First-principles data

Crystal, Space group, System, Method, Remark, Result
Sr2Au2Bi, -, "(110) film, about 14 Å thick (on the ordered crystal's own axes), with La for the outermost Sr", HISS, -, computed band gap 0.00 eV
Zr2TaSi2, P4/mbm, -, PET-OMAD-S (machine-learned potential), -, volume 17.2 Å³ per atom
ScAgGa(101̄0) slab, No. 189, 19.2 Å thin film, r2SCAN+D3(BJ), -, surface energy 1.74 J/m²
bismuth(III) telluride, -, "substitutional chlorine impurity at the tellurium site (site 2 of 3) in a sheet, 1 out of 18", HSE, -, computed widest gap near the Fermi level 1.415 eV; computed gap between filled and empty levels 0.000 eV
MgGa₃, No. 221, -, GGA-PBEsol, doubtful, density of states within about 0.4 eV of the Fermi level 0.411 states/eV per atom
ReO3-type scandium trifluoride, -, "substitutional bromine impurity at the fluorine site, 1 out of 24", PET-MAD-S 1.6 (machine-learned potential), -, substitution energy 3.61 eV
CaNbSi₂O₇, No. 5, "neutral oxygen self-interstitial, 33-site supercell", v2-sregTM, -, density of states within about 0.4 eV of the Fermi level 0.394 states/eV per atom
CuAsF₅, No. 15, -, r2SCANh, not the ground state, computed gap between filled and empty levels 3.329 eV; largest spin moment on one atom 0.825 μB
NbWS₃Se, No. 6, -, rVV10, -, lowest optical phonon at the zone centre (negative if imaginary) 122.9 cm⁻¹
Ba3Ru2NiO9, P-3m1, "Co substituting for Ru, 1 in 4", HSE, not the ground state, computed widest gap near the Fermi level 0.662 eV; computed gap between filled and empty levels 0.048 eV; net spin moment of the cell 15 μB; largest spin moment on one atom 2.881 μB
Hf₂ZrN₂, No. 160, -, PET-OMat-S (machine-learned potential), -, lowest optical phonon at the zone centre (negative if imaginary) 75.62 cm⁻¹
YWO4, C2/c, "(010) surface, 10.9 Å film", HISS, doubtful, computed smallest direct gap 0.605 eV
InGa₂Al₂N₅, No. 44, -, HSE, -, computed widest gap near the Fermi level 3.028 eV; computed gap between filled and empty levels 3.028 eV
Ba3Al2Sn3, P21/m, "La substituting for Ba (9-fold site), 1 in 12", GGA-PBEsol, -, lattice constant a 4.819 Å; lattice constant b 16.12 Å; lattice constant c 6.808 Å; mean distance from the doped site to its 9 nearest neighbours 3.433 Å; change in volume per atom -1.189 %
Pd₂AuCu₃(110) slab, No. 123, 8.6 Å thin film, HSE12s, -, computed band gap 0.00 eV
Zr₅NO₂, -, "slab cut parallel to the (110) plane, approximately 10 Å thick, indexed in the ordered unit cell, with C on the outermost O sites", r²SCAN, -, work function 3.22 eV
Cu₃SbSe₄, No. 215, "substitutional phosphorus impurity at the selenium site, 1 out of 16", vdW-DF3-opt1, -, density of states within about 0.4 eV of the Fermi level 0.459 states/eV per atom
HfTa₂Ge₂(100) slab, No. 127, 6.9 Å thin film, HSE, -, density of states within about 0.2 eV of the Fermi level 0.601 states/eV per atom
TiV2Ir, F-43m, "(110) surface, 8.5 Å film", HSE, -, work function 4.68 eV
Rh3Ni, I4/mmm, "neutral Ni vacancy, 32-atom cell", r²SCAN, -, mean outward shift of the defect site's first shell of neighbours -0.014 Å; largest shift of a host atom 0.018 Å
Rb₂OsF₆, No. 225, -, r2SCAN+D3(BJ)-ATM, -, energy of formation -2.49 eV per atom
In₃Al₂Sb₅(100) slab, No. 119, 6.8 Å thin film, MACE-MPA-0+D3(BJ) (machine-learned potential), -, surface energy 0.62 J/m²
MnB2, P6/mmm, "Si substituting for Mn, 1 in 8", GGA-PBEsol, not the ground state, lattice constant a 2.968 Å; lattice constant c 2.931 Å; mean distance from the doped site to its 12 nearest neighbours 2.235 Å; change in volume per atom 1.670 %
CoNiCu2, P-6m2, "Zn substituting for Cu (next to 6 Cu and 6 Ni), 25% Zn", MGGAC, -, density of states within about 0.4 eV of the Fermi level 0.580 states/eV per atom; spin polarisation near the Fermi level -35.33 %; net spin moment of the cell 4.353 μB; largest spin moment on one atom 1.993 μB